{"formula": "monoclinic Ca₈AuZn₂", "sg": "C2/m, No. 12", "xc": "r2SCAN", "E_above_hull [meV per atom]": 40, "cohesive energy [eV atom⁻¹]": 2.33, "density of states at the Fermi energy [per eV per atom]": 0.80, "unenhanced Sommerfeld coefficient γ [mJ/(mol K²)]": 20.9}
{"formula": "orthorhombic Ba₆TeS₄", "sg": "Cmcm, No. 63", "xc": "r²SCAN+rVV10", "zz component of the Te electric-field-gradient tensor in its principal axis system [×10²¹ V/m²]": -7.63, "EFG asymmetry parameter η at the Te site": 0.97}
{"formula": "hexagonal Ca₂CuZn₂P₃", "sg": "P6₃/mmc, No. 194", "xc": "r²SCAN + spin-orbit coupling", "remark": "The undoped crystal's own electrons and holes change the coefficient by 10 μV/K or more up to 10¹⁹ per cm³ at 600 K and up to 10¹⁹ at 900 K, and the second set's often at heavier doping and lower temperature too. Those values hang on the gap, and on giving electrons and holes the same relaxation time. r2SCAN usually makes a gap too narrow. HSE06 gives these bands a gap of 0.88 eV", "conductivity-to-relaxation-time ratio (undoped, c direction, 300 K) [×10¹⁸ per Ω m s]": 0.00058, "conductivity-to-relaxation-time ratio (undoped, c direction, 600 K) [×10¹⁸ per Ω m s]": 0.083}
{"formula": "cubic Fe₃RhO", "sg": "Pm-3m, No. 221", "xc": "r2SCAN", "elastic shear modulus [GPa]": 10.0, "elastic modulus (E) [GPa]": 29.4, "A^U": 0.94}
{"formula": "orthorhombic Ba₆Au₂Ga", "sg": "Fmmm, No. 69", "xc": "r²SCAN+rVV10", "avg. Bader vol. (Ba) [Å^3]": 40.8, "avg. Bader vol. (Au) [Å^3]": 43.1, "avg. Bader vol. (Ga) [Å^3]": 44.0}
{"formula": "tetragonal CaPt₄Zn₄", "sg": "P4₂/nmc, No. 137", "xc": "r2SCAN", "zz component of the Pt electric-field-gradient tensor in its principal axis system [×10²¹ V/m²]": -16.4, "EFG asymmetry parameter η at the Pt site": 0.07}
{"formula": "hexagonal LaPd₄Al₆", "sg": "P-6m2, No. 187", "xc": "r2SCAN", "lowest plasmon energy ħω_pl [eV]": 14.16}
{"formula": "tetragonal TiVCrFe", "sg": "P4mm, No. 99", "xc": "r2SCAN", "magnon stiffness [meV Å²]": 2530, "exchange stiffness [pJ/m]": 22}
{"formula": "orthorhombic FeSn₂F₁₁", "sg": "Ibam, No. 72", "xc": "r²SCAN + spin-orbit coupling", "orbital moment μL of Fe for b-axis magnetisation [μB]": 0.011, "iron orbital moment m_orb for S ∥ c [μB]": 0.011}
{"formula": "hexagonal Sc₃PdAu₂In₃", "sg": "P-62m, No. 189", "xc": "r2SCAN", "zz component of the Au electric-field-gradient tensor in its principal axis system [×10²¹ V/m²]": 25.6, "EFG asymmetry parameter η at the Au site": 0.00, "Au quadrupolar coupling magnitude [MHz]": 339, "highest pure quadrupole resonance frequency of gold [MHz]": 169}
{"formula": "tetragonal MnRh₂Pt", "sg": "P4/mmm, No. 123", "xc": "r2SCAN", "EFG asymmetry parameter η at the Mn site": 0.19}
{"formula": "rhombohedral In₆WO₁₂", "sg": "R-3, No. 148", "case": "Eu atom occupying an In lattice site, at the allowed chemical potentials that minimize its formation energy", "xc": "r²SCAN with HSE06 band edges", "formation energy with the Fermi level at midgap [eV]": 0.80}
{"formula": "tetragonal IrZn₂", "sg": "P4/mmm, No. 123", "case": "iridium-193 Mössbauer spectra", "xc": "r2SCAN", "quadrupole splitting (QS) at the Ir site [mm/s]": -5.02, "zz component of the Ir electric-field-gradient tensor in its principal axis system [×10²¹ V/m²]": -32.5, "EFG asymmetry parameter η at the Ir site": 0.00}
{"formula": "tetragonal Nb₆VFe", "sg": "I4/mmm, No. 139", "xc": "r²SCAN + spin-orbit coupling", "magneto-crystalline anisotropy energy density K_MCA [MJ/m³]": 0.21, "MAE [meV per magnetic atom]": 0.087}
{"formula": "monoclinic La₈Rh₃Ir₂", "sg": "C2/m, No. 12", "case": "iridium-193 Mössbauer spectra", "xc": "r2SCAN", "chemical isomer shift of Ir relative to iridium metal [mm/s]": 3.60, "quadrupole splitting (QS) at the Ir site [mm/s]": -0.70, "zz component of the Ir electric-field-gradient tensor in its principal axis system [×10²¹ V/m²]": -4.16, "EFG asymmetry parameter η at the Ir site": 0.78}
{"formula": "I4₁md NbAs(001)/P6₃/mmc BN(0001) contact", "xc": "r²SCAN+rVV10 with HSE06 band edges", "remark": "this method failed a lab check: a barrier's change between two metals on one substrate", "n-SBH [eV]": 3.01, "p-SBH [eV]": 2.49}
{"formula": "a-Ni₀.₅₂W₀.₃₆N₀.₁₂", "xc": "r2SCAN", "remark": "a learned potential made the glass; the density missed its lab check", "elastic modulus (E) [GPa]": 151.266, "mean coordination by solid-angle shells": 10.916, "mean bond length by solid-angle shells [Å]": 2.564}
{"formula": "TiIn2", "sg": "P4/mmm", "xc": "r2SCAN", "θCW [K]": 271}
{"formula": "monoclinic RbLi₂Ga₂(BO₃)₃", "sg": "P2/c, No. 13", "case": "T = 300 K", "xc": "r2SCAN", "lattice thermal conductivity (kL) [W/(m·K)]": 2.2, "isotopically pure κph [W/(m·K)]": 2.2, "phonon thermal conductivity κph in grains of size 100 nm [W/(m·K)]": 1.9, "thermal diffusivity α (lattice only) [mm²/s]": 0.98, "heat-capacity-weighted anharmonic phonon linewidth as a percentage of frequency": 2.1}
{"formula": "hexagonal Y₃Mg₃RhAu₂", "sg": "P-62m, No. 189", "xc": "r2SCAN", "EFG asymmetry parameter η at the Y site": 0.23}
{"formula": "Ba7Pd(BO3)6", "sg": "R-3", "case": "holes", "xc": "HSE06 + spin-orbit coupling", "remark": "The holes are so heavy that they may hop rather than move in bands, which the calculation assumes", "S at carrier concentration 1e+18 cm⁻³ and T = 300 K [μV K⁻¹]": 755, "S at carrier concentration 1e+19 cm⁻³ and T = 300 K [μV K⁻¹]": 556, "S at carrier concentration 1e+20 cm⁻³ and T = 300 K [μV K⁻¹]": 357, "S at carrier concentration 1e+21 cm⁻³ and T = 300 K [μV K⁻¹]": 154}
{"formula": "FeIr3", "sg": "P63/mmc", "xc": "r2SCAN", "zz component of the Ir electric-field-gradient tensor in its principal axis system [×10²¹ V/m²]": 1.82, "EFG asymmetry parameter η at the Ir site": 0.68, "Ir quadrupolar coupling magnitude [MHz]": 36.0, "highest pure quadrupole resonance frequency of iridium [MHz]": 19.3}
{"formula": "trigonal CsPdCr₂O₈", "sg": "P-3, No. 147", "xc": "r²SCAN shifted to the HSE06 gap", "direct optical absorption coefficient α at λ = 589 nm [per μm]": 8.2}
{"formula": "Y3CuSe6", "sg": "P21/m", "xc": "r²SCAN shifted to the HSE06 gap", "calculated absorption onset energy minus bandgap [eV]": 0.11, "direct optical absorption coefficient α at λ = 589 nm [per μm]": 34}